Calculated properties

According to r²SCAN molecular dynamics, the recoil ejection of Zn from the surface of unterminated wurtzite-phase ZnO(10-10) (single trajectory, Zn bonded to 4 O atoms of the slab and 0.84 Å lower than the highest atom, given 14.72 eV of kinetic energy along the outward normal, 1.34 nm² supercell, T = 0 K) has a maximum restoring force on the Zn atom of 4.70 eV/Å, a vertical distance risen by Zn at the point of strongest force of 2.77 Å, an off-normal flight angle at the point of Zn escape of 28 °, a lateral KE of the ejected Zn as it comes clear of 0.50 eV, a slab KE as Zn clears the surface of 1.55 eV and a maximum substrate atom displacement at the moment of Zn escape of 2.31 Å.
According to r²SCAN, an O atom (bonded to 4 In; 3.11 Å from the defect) at an O vacancy holding one H (charge +1; as H on metal; the missing O was bonded to 1 In, 1 Ga and 1 Zn; nearest metals Ga at 1.8 Å, Zn at 2.0 Å, In at 2.2 Å, In at 3.3 Å and In at 3.7 Å) in amorphous InGaZnO_x (In/Ga/Zn molar ratio 10/1/1) (remark: such values missed their lab check; a learned potential made the glass; the structure isn't a minimum in HSE06) has a ¹⁷O C_Q of -1.56 MHz and an asymmetry parameter η of the electric field gradient tensor of 0.34.
At the harmonic transition-state theory on rev-vdW-DF2 level, the ALD surface step MoO2Br2* + H* → MoO2Br* + HBr* on Mo(321) with 10.8 nm⁻² of preadsorbed H (periodic surface cell of 1.11 square nanometres) (remark: this method missed its lab check on clean surfaces' barriers; it may split as it lands; a ligand has nearly left the adsorbed molecule; the layer rearranges into a higher form than its reference, and a lower one may exist; close to its periodic image, so may depend on the cell's size; the path's real top is probably higher; only an estimate, as no saddle converged; may be too fast, as any rise to the separated fragments isn't counted) shows a log10(kf/s⁻¹) at 200 °C, per site at unit coverages of -6.7, a log10(kf/s⁻¹) at 300 °C, per site at unit coverages of -2.9 and a log10(kf/s⁻¹) at 400 °C, per site at unit coverages of -0.2.
According to r²SCAN+rVV10 with HSE06 band edges + a hydrogenic model with r²SCAN's band mass, Li on Al's site in GaAlSb2 (P-4m2) (an ordered alloy, in the growth that favours it most, with chemical potentials relative to the elements of -1.01 eV for Li and -0.48 eV for Al) (remark: not checked against measurements) has an energy of formation for net charge 0 with the electron chemical potential at the VBM of 2.22 eV and an energy of formation for net charge -1 with the electron chemical potential at the VBM of 2.24 eV.
At the ωB97M-V/C-PCM//B3LYP-D4 level, HF + Si(NH2)3(NHSi(OH)3) → Si(NH2)4 + SiF(OH)3 (in water) (pure water as a continuum only, non-dissociated solutes at 1 mol/L) (remark: checked against only a few measurements) shows a free-energy change ΔG from reactants to products at 25 °C of -70.7 kJ/mol.
At the RPBE//r²SCAN+rVV10 level, the reaction H(surface) + 1/2 F2(g) → F(surface) + 1/2 H2(g) on (2×1)-reconstructed Ge(100) with one H on every dimer atom after H→F exchange of 3.1 per nm² (in-plane supercell area: 1.28 nm2) (remark: r2SCAN+rVV10 missed its lab check on metals) shows an average ΔE of reaction over the coverage range from zero to the present coverage of -2.98 eV.
At the LAK on r²SCAN geometries level, a Ga atom (bonded to 4 O; 3.70 Å from the defect) at an O vacancy with one H 2.4 Å away (charge -1; as H on metal; the missing O was bonded to 1 Ga and 3 Zn; the metals nearest to the vacant site are Zn at 1.6 Å, Ga at 1.8 Å, Zn at 2.0 Å, Zn at 2.5 Å and Zn at 3.5 Å) in gallium zinc oxide (amorphous, 1 Ga per 2 Zn) (remark: such values missed their lab check; a learned potential made the glass; metals trap two of the electrons, and in HSE06 such forms are almost never as stable as charge +1) shows a nuclear quadrupole coupling constant C_Q of ⁷¹Ga of -20.2 MHz.
According to r²SCAN with HSE06 band edges, Au at an interstitial site in alpha-tellurium dioxide (No. 92) (remark: a lower state may be missing; the carriers may be the host's own) has a ZPL energy for electron capture by the 0 charge state of 2.16 eV, a reorganisation energy λ for electron capture by a centre of charge 0 of 0.85 eV, a ⟨ħω⟩ (e⁻ capture, initial q = 0) of 43 meV, a lower limit of the Huang-Rhys parameter for electron capture at q = 0 of 19.8, a configuration-coordinate crossing-point barrier for electron capture by the 0 charge state of 0.51 eV and an emission linewidth at 300 K for electron capture by the 0 charge state of 0.54 eV.